Computed values

LAK on r2SCAN geometries gives the F-43m phase of InAs with Y-for-In substitution at 6.25% of the In positions (doping level 1.1×10²¹ cm⁻³) (neutral dopant repeated periodically, cell clamped at the dopant-free r2SCAN+rVV10 lattice, SO coupling ignored) (remark: not checked against measurements) a mean energy of the lowest Y d level in the conduction band (above the valence band edge) of 2.53 eV, a bottom of the lowest Y d level in the conduction band (above the valence band edge) of 2.14 eV, a top of the lowest Y d level in the conduction band (above the valence band edge) of 3.08 eV, a filling of the lowest Y d level in the conduction band of 0.0 % and a share on Y of the lowest Y d level in the conduction band of 38 %.